Computed values

- gaseous MnH(CO)⁺, sextet, cation of: carbonylhydridomanganese: ωB97X-D3(BJ) Hirshfeld charge on the Mn atom 0.80 e, Hirshfeld charge on the H atom -0.09 e, Hirshfeld charge on the carbonyl ligand 0.29 e, Hirshfeld spin population on the Mn atom 4.95, Hirshfeld spin population on the H atom 0.00, Hirshfeld spin population on the carbonyl ligand 0.05
- gaseous MnOBr, name: bromooxomanganese: ωB97X-D3(BJ) Hirshfeld charge on the Mn atom 0.57 e, Hirshfeld charge on the O atom -0.30 e, Hirshfeld charge on the Br atom -0.27 e, Hirshfeld spin population on the Mn atom 4.59, Hirshfeld spin population on the O atom -0.69, Hirshfeld spin population on the Br atom 0.10
- gaseous Mn(OAc)⁻, sextet, anion of: (acetato)manganese: ωB97X-D3(BJ) Hirshfeld charge on the Mn atom -0.38 e, Hirshfeld charge on the acetato ligand -0.62 e, Hirshfeld spin population on the Mn atom 4.93, Hirshfeld spin population on the acetato ligand 0.07
- gaseous MnCp(OH)⁻, quintet, anion of: (cyclopentadienyl)(hydroxo)manganese: ωB97X-D3(BJ) Hirshfeld charge on the Mn atom -0.03 e, Hirshfeld charge on the cyclopentadienyl ligand -0.56 e, Hirshfeld charge on the hydroxo ligand -0.42 e, Hirshfeld spin population on the Mn atom 3.92, Hirshfeld spin population on the cyclopentadienyl ligand 0.04, Hirshfeld spin population on the hydroxo ligand 0.04
- gaseous MnBr2⁻, quintet, anion of: manganese dibromide: ωB97X-D3(BJ) Hirshfeld charge on the Mn atom -0.12 e, Hirshfeld charge on each Br atom -0.44 e, Hirshfeld spin population on the Mn atom 3.91, Hirshfeld spin population on each Br atom 0.05
- gaseous MnMe(CO)3, name: tricarbonyl(methyl)manganese: ωB97X-D3(BJ) (remark: a ground state's spin is unsure) Hirshfeld charge on the Mn atom 0.20 e, Hirshfeld charge on the methyl ligand -0.15 e, least positive Hirshfeld charge on one carbonyl ligand -0.03 e, most positive Hirshfeld charge on one carbonyl ligand -0.01 e
- gaseous MnS⁻, septet, anion of: manganese monosulfide: ωB97X-D3(BJ) (remark: a ground state's spin is unsure) Hirshfeld charge on the Mn atom -0.20 e, Hirshfeld charge on the S atom -0.80 e, Hirshfeld spin population on the Mn atom 5.74, Hirshfeld spin population on the S atom 0.26
- gaseous MnCl⁺, sextet, cation of: manganese monochloride: ωB97X-D3(BJ) Hirshfeld charge on the Mn atom 1.07 e, Hirshfeld charge on the Cl atom -0.07 e, Hirshfeld spin population on the Mn atom 4.79, Hirshfeld spin population on the Cl atom 0.21
- gaseous MnI⁺, sextet, cation of: manganese monoiodide: ωB97X-D3(BJ) Hirshfeld charge on the Mn atom 0.93 e, Hirshfeld charge on the I atom 0.07 e, Hirshfeld spin population on the Mn atom 4.80, Hirshfeld spin population on the I atom 0.20
- gaseous MnI(CO)5⁻, doublet, anion of: pentacarbonyliodomanganese: ωB97X-D3(BJ) Hirshfeld charge on the Mn atom -0.12 e, Hirshfeld charge on the I atom -0.52 e, least positive Hirshfeld charge on one carbonyl ligand -0.14 e, most positive Hirshfeld charge on one carbonyl ligand -0.06 e, Hirshfeld spin population on the Mn atom 0.51, Hirshfeld spin population on the I atom 0.27
- gaseous MnBr(CO)3, name: bromotricarbonylmanganese: ωB97X-D3(BJ) Hirshfeld charge on the Mn atom 0.10 e, Hirshfeld charge on the Br atom -0.18 e, Hirshfeld charge on each carbonyl ligand 0.03 e
- gaseous Mn(EtCp)2⁻, singlet, anion of: bis(ethylcyclopentadienyl)manganese: ωB97X-D3(BJ) Hirshfeld charge on the Mn atom 0.00 e, Hirshfeld charge on each ethylcyclopentadienyl ligand -0.50 e